Hf₄Zr₂CN₅ (space group C2/m, #12) / PBEsol / ΘD (elastic) 566.6 K
Sr3Au4Cu2 (space group C2/m) / PBEsol / ΘD (elastic) 179.7 K
Nb5C2 (space group C2/c) / PBEsol / ΘD (elastic) 424.6 K
Sr₃Cu₂Ga₇ (space group C2/m, #12) / PBEsol / ΘD (elastic) 310.4 K
LaPd₃Ge (space group Imma, #74) / r2SCAN / ΘD (elastic) 221.7 K
InGaP₂ (space group Cmmm, #65) / HSE06 / ΘD (elastic) 323.5 K
Pt₆Cu₅Al (space group Cmmm, #65) / PBEsol / ΘD (elastic) 306.9 K
Be₃ZnTe₃S (space group R3m, #160) / PBEsol / ΘD (elastic) 332.3 K
Cd₂Ge₂PAs₃ (space group C2, #5) / r2SCAN / ΘD (elastic) 284.7 K
MgTe (space group Cmc21) / LDA / ΘD (elastic) 185.3 K
V₂AgGa (space group P2₁/m, #11) / MACE-MPA-0 (machine-learned potential) / ΘD (elastic) 283.6 K
V2WFe4Ga (space group Pmmm) / PET-OMat-S (machine-learned potential) / ΘD (elastic) 367.0 K
Ti₅CuNi₂ (space group I4/mmm, #139) / HSE06 / ΘD (elastic) 282.7 K
Ga5ScN6 (space group C2/m) / PET-MAD-S 1.6 (machine-learned potential) / ΘD (elastic) 699.9 K
Ti₄CuSi₄ (space group C2/m, #12) / PBEsol / ΘD (elastic) 618.6 K
LaSc₂Ni (space group P4/mmm, #123) / PBEsol / ΘD (elastic) 278.9 K
WNi₆Cu₅ (space group Cmmm, #65) / SevenNet-l3i5 (machine-learned potential) / ΘD (elastic) 357.0 K
BaAuSn (space group Imm2, #44) / PBEsol / ΘD (elastic) 187.3 K
Ti2RuNiSb2 (space group I-42d) / PBEsol / ΘD (elastic) 373.1 K
ZrO2 (space group Pbcn) / PBEsol / ΘD (elastic) 428.2 K
La4BiSb2Te (space group P-1) / PET-OMat-S (machine-learned potential) / ΘD (elastic) 200.1 K
Cs₂SiH₂F₄ (space group C2/m, #12) / PBEsol / ΘD (elastic) 185.9 K
Rb₂Na₂Cd₂TeSe₃ (space group Pm, #6) / r2SCAN / ΘD (elastic) 122.0 K
LiAgGa2S4 (space group I-4) / PBEsol / ΘD (elastic) 292.5 K